At the TASK level, a regular Si-Si bond with added F near the interface of nitrided SiO2 on Si(001) (1.2 angstroms inside the silicon from interface 1) (remark: one site in one model; a metastable level in HSE06; the defect moves or rebonds away from this site; the same calculation in HSE06 missed its lab check) shows a +1/0 trap level above the silicon valence band edge of 0.59 eV and a 0/-1 trap level above the silicon valence band edge of 0.59 eV.
According to HSE06 hybrid DFT, a Si vacancy close to the interface of a Si₀.₅Ge₀.₅ epilayer pseudomorphically strained to Si(001) (depth 3.4 Å in Si (interface 1), site coordinated by 4 Si) (remark: one site in one model; one charge is only metastable; this method missed its lab check) has a +1/0 trap level above the silicon valence band edge of 0.20 eV and a (+1/0) charge transition level below the CBM of Si of 0.93 eV.
At the HISS level, interstitial H near the interface of Si3N4 on Si(001) (1.6 Å into the Si from interface 2, bonded to 2 Si at charge +1, bonded to 1 Si at charge -1) (remark: one site in one model; one charge is only metastable; the same calculation in HSE06 missed its lab check) shows a +1/0 trap level above the silicon valence band edge of 1.50 eV and a +1/-1 trap level above the silicon valence band edge of 1.44 eV.
According to HSE06 hybrid DFT, silicon dangling bond with two Si neighbors and one O neighbor, near the interface of a HfO₂/SiO₂ bilayer on Si(001) (0.5 Å deep in Si, interface 4, bottom Si(001)/SiO₂ interface) (remark: one site in one model; this method failed its lab check) has a +1/0 trap level above the silicon valence band edge of 0.24 eV and a 0/-1 trap level above the silicon valence band edge of 1.09 eV.
According to HISS, V_O near the interfaces of a Hf₀.₅Zr₀.₅O₂/SiO₂ bilayer on Si(001) (2.8 Å into the amorphous Hf0.5Zr0.5O2 from interface 3, the second interface of SiO2 with Hf0.5Zr0.5O2, at a site bonded to 1 Hf + 3 Zr) (remark: one site in one model; a metastable level in HSE06; the defect moves or rebonds away from this site; a lower structure may be missing; the same calculation in HSE06 missed its lab check) has a +2/+1 trap level above the silicon valence band edge of 1.26 eV.
At the HISS level, a near-interface N dangling bond back-bonded to two Si for Si₂N₂O on Si(001) (in the amorphous Si₂N₂O, 0.4 Å away from interface 1) (remark: one site in one model; one charge is only metastable; the defect moves or rebonds away from this site; a nearby site is lower; a lower state of another sort isn't counted; the same calculation in HSE06 missed its lab check) shows a 0/-1 trap level above the silicon valence band edge of 1.94 eV.
According to r2SCAN meta-GGA, an O vacancy near the interface of Al2O3 on Si(001) (6.7 Å into the amorphous Al2O3 from interface 1, the upper (001) face of Si against Al2O3, at a site bonded to 3 Al) (remark: one site in one model; a metastable level in HSE06; includes a wider rearrangement of the stack; not converged with the cell's size; the same calculation in HSE06 missed its lab check) has a +1/0 trap level above the silicon valence band edge of 0.33 eV.
At the HISS level, a Si dangling bond (backed by three Si, a model of the Pb1 centre) with added SH near the interface of Si(001)/Si₄O₅N₂ system (1.1 angstroms inside the silicon from interface 2) (remark: one site in one model; one charge is only metastable; a lower structure may be missing; the passivant also bonds to other atoms; the same calculation in HSE06 missed its lab check) shows a +2/+1 trap level above the silicon valence band edge of -0.23 eV.